compound  space group  system  method  remark  result
quartz (O2Si)  #154  substitutional C on the Si site (C_Si)  DD-RSH-CAM  the host's gap may be too wide  (+/0) level relative to the valence band maximum 3.16 eV; donor ionization energy (+/0) 7.76 eV; (0/2-) level relative to the valence band maximum 9.76 eV; (0/2-) level's depth below the conduction band minimum 1.16 eV
a-SiO2 with one OH per six Si and one extra Cu atom  -  mean over cells' lowest sites  PBEsol on r2SCAN geometries  not checked against measurements; the glass is a bond-switching model  (2+/+) level relative to the valence band maximum 0.08 eV; (+/-) level relative to the valence band maximum 3.67 eV
ferroelectric LiNbO3  #161  substitutional N on the O site (N_O)  r2SCAN with HSE06 band edges  the host's gap is unsure; this method missed its lab check  (4+/-) level relative to the valence band maximum 2.22 eV; (4+/-) level's depth below the conduction band minimum 2.81 eV
4H-CSi  -  pair made of substitutional B on the Si site and a C-site vacancy (B_Si–V_C), on the hexagonal site of C and the quasi-cubic site of Si, net spin 0 μB at charge +1 and 1 μB at charge 0, in a metastable form at charge +1  DFT (r2SCAN)  this method missed its lab check  (+/0) level relative to the valence band maximum 1.69 eV; donor ionization energy (+/0) 0.92 eV
N2OSi2  #36  substitutional Er on the Si site (Er_Si)  DD-RSH-CAM  the carriers may be the host's own; a charge may not be stable; the host's gap may be too wide; this method missed its lab check; 4f levels left out  (3+/0) level relative to the valence band maximum 1.49 eV; (3+/0) level's depth below the conduction band minimum 6.62 eV
O_S/V_S complex (vacancy on the opposite side of the layer) in free-standing monolayer 2H-MoS2  -  -  rev-vdW-DF2  such values missed their lab check  (+/0) level relative to the valence band maximum -0.21 eV; donor ionization energy (+/0) 1.94 eV; Fermi-level position of the +1/0 charge-state transition, with the vacuum level as zero -6.37 eV; acceptor ionization energy (0/-) 1.62 eV; (0/-) level's depth below the conduction band minimum 0.11 eV; Fermi-level position of the 0/-1 charge-state transition, with the vacuum level as zero -4.54 eV
free-standing 1T-ZrS2 ML with O2 in place of one S atom  -  -  dielectric-dependent range-separated hybrid r2SCAN  the defect holds the carrier little better than the perfect sheet does; the same atoms are lower as another defect; such values missed their lab check  (2+/0) level relative to the valence band maximum 0.40 eV; (2+/0) level's depth below the conduction band minimum 2.46 eV; Fermi-level position of the +2/0 charge-state transition, with the vacuum level as zero -7.11 eV
substrate-free 1L 2H-WS2 with one F adatom  -  -  rev-vdW-DF2  such values missed their lab check  (+/0) level relative to the valence band maximum 0.24 eV; donor ionization energy (+/0) 1.63 eV; Fermi-level position of the +1/0 charge-state transition, with the vacuum level as zero -5.69 eV; acceptor ionization energy (0/-) 0.86 eV; (0/-) level's depth below the conduction band minimum 1.00 eV; Fermi-level position of the 0/-1 charge-state transition, with the vacuum level as zero -5.07 eV
anatase TiO2  I41/amd  interstitial Si  r2SCAN with HSE06 band edges + a hydrogenic model with r2SCAN's band mass  a lower state may be missing; the host's gap is unsure  (4+/3+) level relative to the valence band maximum 3.56 eV; (4+/3+) level's depth below the conduction band minimum 0.07 eV; (3+/2+) level relative to the valence band maximum 3.59 eV; (3+/2+) level's depth below the conduction band minimum 0.04 eV; (2+/+) level relative to the valence band maximum 3.62 eV; (2+/+) level's depth below the conduction band minimum 0.02 eV
GaInO4Zn  #160  substitutional Nb on the In site (Nb_In)  hybrid DFT (HSE06)  less sure for a partly filled d or f shell; the host's gap may be too narrow  (2+/+) level relative to the valence band maximum 2.82 eV; (2+/+) level's depth below the conduction band minimum 0.22 eV
cubic TeZn  -  substitutional B on the Te site (B_Te)  DD-RSH-CAM  spin-orbit coupling matters here, and is left out  (-/2-) level relative to the valence band maximum 1.29 eV; (-/2-) level's depth below the conduction band minimum 1.52 eV; (2-/3-) level relative to the valence band maximum 2.12 eV; (2-/3-) level's depth below the conduction band minimum 0.69 eV
substitutional N on the O site in amorphous In-Ga-O (In:Ga = 1:5)  -  at an O site originally bonded to Ga at 1.85 Å, Ga at 1.90 Å, Ga at 1.91 Å  DFT (r2SCAN)  a learned potential made the glass; not checked against measurements, and a related check on crystals missed; one site in one model  (+/-) level relative to the valence band maximum 0.79 eV
free-standing 2H-MoSe2 monolayer with F at the Se site  -  -  dielectric-dependent range-separated hybrid r2SCAN  such values missed their lab check  (+/0) level relative to the valence band maximum 1.20 eV; donor ionization energy (+/0) 1.23 eV; Fermi-level position of the +1/0 charge-state transition, with the vacuum level as zero -4.78 eV; acceptor ionization energy (0/-) 2.21 eV; (0/-) level's depth below the conduction band minimum 0.23 eV; Fermi-level position of the 0/-1 charge-state transition, with the vacuum level as zero -3.78 eV
a-SiOC with 9% C and no H, with a single Mo interstitial  -  mean over cells' lowest sites  HSE06 on r2SCAN geometries  not checked against measurements; the glass is a bond-switching model  (3+/2+) level relative to the valence band maximum 0.36 eV; (2+/+) level relative to the valence band maximum 2.23 eV; (+/0) level relative to the valence band maximum 2.78 eV
beta-N4Si3  #176  C interstitial (C_i), net spin 1 μB at charge +1 and 2 μB at charge 0, in a metastable form at charge +1  DFT (r2SCAN)  this method missed its lab check  (+/0) level relative to the valence band maximum 0.38 eV; donor ionization energy (+/0) 4.61 eV
ordered In0.75Al0.25As  #215  substitutional Zn on the In site (Zn_In), an ordered alloy  HSE06 + a hydrogenic model with r2SCAN's band mass  spin-orbit coupling matters here, and is left out; not checked against measurements  acceptor ionization energy (0/-) 0.04 eV; (0/-) level's depth below the conduction band minimum 0.99 eV
substitutional point defect Cd_B in an unsupported h-BN monolayer  -  -  dielectric-dependent range-separated hybrid r2SCAN  the electrons may not be bound; such values missed their lab check  (-/2-) level relative to the valence band maximum 7.72 eV; Fermi-level position of the -1/-2 charge-state transition, with the vacuum level as zero -0.12 eV
rhombohedral YOF  R-3m  Si on O's site  r2SCAN with HSE06 band edges  the host's gap may be too narrow; the carriers probably lie mostly on the host's atoms  (-/2-) level relative to the valence band maximum 4.89 eV; (-/2-) level's depth below the conduction band minimum 1.74 eV
Si-for-Se substitution in a freestanding monolayer of InSe  -  -  r2SCAN+rVV10  such values missed their lab check  acceptor ionization energy (0/-) 1.55 eV; (0/-) level's depth below the conduction band minimum 0.52 eV; Fermi-level position of the 0/-1 charge-state transition, with the vacuum level as zero -4.72 eV; (-/2-) level relative to the valence band maximum 2.48 eV; (-/2-) level's depth below the conduction band minimum -0.41 eV; Fermi-level position of the -1/-2 charge-state transition, with the vacuum level as zero -3.79 eV
Na_Sn in free-standing monolayer 1T-SnS2  -  -  r2SCAN+rVV10  such values missed their lab check  (-/2-) level relative to the valence band maximum 2.17 eV; (-/2-) level's depth below the conduction band minimum -0.22 eV; Fermi-level position of the -1/-2 charge-state transition, with the vacuum level as zero -4.94 eV
FeSi-type RuSi  P213  interstitial Cl  DD-RSH-CAM  an unsure finite-size correction; a lower state may be missing; spin-orbit coupling matters here, and is left out; a less sure level; this method missed its lab check  (+/0) level relative to the valence band maximum 0.19 eV; donor ionization energy (+/0) 0.27 eV
vacancy of Sn in unsupported monolayer SnSe in the puckered phase  -  -  dielectric-dependent range-separated hybrid r2SCAN  an unsure charge correction; a charge is only barely stable; such values missed their lab check  (2+/0) level relative to the valence band maximum 0.06 eV; (2+/0) level's depth below the conduction band minimum 2.13 eV; Fermi-level position of the +2/0 charge-state transition, with the vacuum level as zero -5.02 eV
zinc blende AlAs  -  substitutional O on the As site (O_As), in its lowest form at each charge  DD-r2SCAN  not checked against measurements  acceptor ionization energy (0/-) 1.59 eV; shift per unit pressure of the (0/-1) defect level measured from the valence band edge, E_T − E_V -18 meV/GPa; pressure dependence of the (0/-1) level depth below E_C, d(E_C − E_T)/dP -1 meV/GPa
zinc blende InSb  -  substitutional As on the In site (As_In)  r2SCAN+rVV10 with HSE06 band edges  an unsure finite-size correction; a lower state may be missing; spin-orbit coupling matters here, and is left out; this method missed its lab check  (+/0) level relative to the valence band maximum 0.34 eV; donor ionization energy (+/0) 0.02 eV
ordered Ge0.25Si0.75  #115  substitutional F on the Ge site (F_Ge), an ordered alloy  G₀W₀@r2SCAN + r2SCAN relaxation energies  not converged with the cell's size; not checked against measurements  (+/0) level relative to the valence band maximum 0.39 eV
corundum (Al2O3)  -  substitutional Mo on the Al site (Mo_Al)  r2SCAN with HSE06 band edges  less sure for a partly filled d or f shell; a charge may not be stable; the host's gap may be too narrow  (-/2-) level relative to the valence band maximum 7.91 eV; (-/2-) level's depth below the conduction band minimum 0.20 eV; (2-/3-) level relative to the valence band maximum 8.01 eV; (2-/3-) level's depth below the conduction band minimum 0.10 eV
zinc-blende GeSi  F-43m  La on Si's site  hybrid DFT (HSE06)  not converged with the cell's size; less sure for a partly filled d or f shell; a charge may not be stable; not checked against measurements  (+/0) level relative to the valence band maximum 0.46 eV; donor ionization energy (+/0) 0.63 eV; acceptor ionization energy (0/-) 0.53 eV; (0/-) level's depth below the conduction band minimum 0.56 eV
Pb2ZrTiO6  R3m  As on Pb's site, on the 3a site with 9 O neighbours at a mean 2.77 Å  hybrid DFT (HSE06)  the host's gap is unsure; this method missed its lab check  (3+/+) level relative to the valence band maximum 0.46 eV; (3+/+) level's depth below the conduction band minimum 3.46 eV; (+/0) level relative to the valence band maximum 3.25 eV; donor ionization energy (+/0) 0.68 eV
ordered Hf0.5Zr0.5O2  #65  substitutional La on the Hf site (La_Hf)  DD-RSH-CAM  less sure for a partly filled d or f shell; a lower state may be missing; the carriers may be the host's own; a charge may not be stable; this method missed its lab check  (+/0) level relative to the valence band maximum 0.86 eV; donor ionization energy (+/0) 5.59 eV
vacancy of Pt beside a vacancy of Se in free-standing monolayer 1T-PtSe2  -  -  r2SCAN+rVV10  an unsure charge correction; such values missed their lab check  (2+/+) level relative to the valence band maximum -0.63 eV; (2+/+) level's depth below the conduction band minimum 2.20 eV; Fermi-level position of the +2/+1 charge-state transition, with the vacuum level as zero -6.58 eV; (-/2-) level relative to the valence band maximum 2.11 eV; (-/2-) level's depth below the conduction band minimum -0.54 eV; Fermi-level position of the -1/-2 charge-state transition, with the vacuum level as zero -3.84 eV
extra Se atom on the surface of free-standing puckered monolayer GeSe  -  -  hybrid DFT (HSE06)  one charge is never the lowest in HSE06 (negative U); an unsure charge correction; such values missed their lab check  (-/2-) level relative to the valence band maximum 1.58 eV; (-/2-) level's depth below the conduction band minimum 0.33 eV; Fermi-level position of the -1/-2 charge-state transition, with the vacuum level as zero -3.54 eV
monoclinic Ga2O3  -  substitutional Te on the O site (Te_O), on the O site with 3 Ga neighbours at a mean 1.91 Å, net spin 0 μB at charge +6 and 1 μB at charge +5, in a metastable form at charge +6  HISS  it has rearranged away from the named sites; the same atoms are lower as another defect; one charge is never the lowest (negative U); an unsure charge correction; this method missed its lab check  (6+/5+) level relative to the valence band maximum 2.27 eV; (6+/5+) level's depth below the conduction band minimum 3.12 eV